DFT results

Crystal & Symmetry & Case & Method & Remark & Isotropic hyperfine parameter a(⁶⁹Ga) [MHz] & Anisotropic part (A∥ − a_iso)/2 of the ⁶⁹Ga hyperfine interaction [MHz] \\
\hline
3C-GaP & - & Ge-for-P substitution, charge 0, spin 1/2, about C1 symmetry, nucleus: Ga with 3 P at 2.34 to 2.36 Å and 1 Ge at 2.52 Å, 2.52 Å from the atom with the most spin & HSE06 & sensitive to the k-mesh; the isotropic part lacks core polarization & 60.2 & 48.7 \\
wurtzite GaN & P63mc & Fe on Ga's site next to interstitial N, charge -1, spin 3/2, about Cs symmetry, nucleus: Ga with 5 N at 1.92 to 2.03 Å, 3.17 Å from the atom with the most spin & HSE06 & the isotropic part lacks core polarization & 14.6 & 0.97 \\
beta-Ga2O3 & - & Be-for-Ga substitution paired with an In-for-Ga substitution, charge +1, spin 1, on the Ga site with 4 O at a mean 1.84 Å and the Ga site with 6 O at a mean 2.00 Å, about C1 symmetry, nucleus: Ga with 6 O at 1.91 to 2.11 Å, 4.19 Å from the atom with the most spin & r2SCAN on HSE06 geometries & the isotropic part lacks core polarization; in a test radical the isotropic part was over 25% off the all-electron value & -16.9 & -0.29 \\